Simulation summary

When BaSrRh₂O₆ (P3m1) (ε_biax = +3.6% in the (0001) plane, all other strains zero) is calculated with PBEsol+DMFT, the largest paramagnetic-state d-shell local moment at long times is 0.347 μ_B, the maximum equal-time d-shell moment is 1.394 μ_B and the quasiparticle mass enhancement factor m*/mb is 1.251.